DFT results

* W substituting for Mo at the (211) twin boundary in C11b MoSi2, one solute atom per 0.85 nm²: RPBE (remark: not checked against measurements) min E_seg vs. substitutional solute in bulk MoSi2 (E_seg < 0: segregation favored) 0.00 eV
* P substituting for Mo at the coincidence interface of tetragonal MoSi2(110) with Ti-terminated TiN(111), substituting on the most compressed Mo site, one solute atom per 0.71 nm², matched at 4:9 surface cells, rotated by 0.1°, TiN strained by 0.9% and 0.6%: r²SCAN (remark: not checked against measurements; an idealized interface, with no sites tried inside the TiN) impurity segregation energy with respect to a substitutional lattice site in bulk MoSi2 (negative if bound) -0.50 eV
* substitutional P on Mo sites at the MoSi2(110)/TaN(0001) interface (tetragonal MoSi2, N-terminated WC-type TaN), substituting for Mo on the interface plane, one solute atom per 0.71 nm², matched at 4:9 surface cells, rotated by 0.1°, TaN strained by 2.8% and 2.5%: r²SCAN (remark: not checked against measurements; an idealized interface, with no sites tried inside the TaN; the solute relaxes over 1 Å off that site) impurity segregation energy with respect to a substitutional lattice site in bulk MoSi2 (negative if bound) -5.42 eV
* P substituting for Mo at the coincidence interface of tetragonal MoSi2(110) with two sheets of graphene, one solute atom per 0.71 nm², matched at 4:13 surface cells, rotated by 13.9°, graphene strained by 2.1% and 1.8%: r²SCAN+rVV10 (remark: not checked against measurements; an idealized interface, with no sites tried inside the graphene) min E_seg vs. substitutional solute in bulk MoSi2 (E_seg < 0: segregation favored) -4.29 eV
* Co-for-Mo substitution at the coincidence interface of Si-terminated 3C-SiC(111) on tetragonal MoSi2(110), 0.71 nm² of interface per solute atom, surface cell ratio 4:9, relative rotation 0.1°, residual SiC strain -2% / -2.3%: PBEsol (remark: not checked against measurements; an idealized interface, with no sites tried inside the SiC) min E_seg vs. substitutional solute in bulk MoSi2 (E_seg < 0: segregation favored) -2.04 eV
* Cu substituting for Si at the coincidence interface of tetragonal MoSi2(110) with β-Si3N4(0001), solute on an Si site 0.6 Å from the interface, one per 0.53 nm², 3:1 cell match, 29.9° rotation, Si3N4 strain 3.1% and 2.8%: r²SCAN (remark: not checked against measurements; an idealized interface, with no sites tried inside the Si3N4) impurity segregation energy with respect to a substitutional lattice site in bulk MoSi2 (negative if bound) 0.76 eV
* substitutional Al on an Si site at the coincidence interface between tetragonal MoSi2(110) and Ru(0001), solute coverage 1 atom per 1.24 nm², 7:19 coincidence cell, 4.2° rotation, Ru strained 1.6% and 1.3%: r²SCAN (remark: not checked against measurements; an idealized interface, with no sites tried inside the Ru) min E_seg vs. substitutional solute in bulk MoSi2 (E_seg < 0: segregation favored) -0.10 eV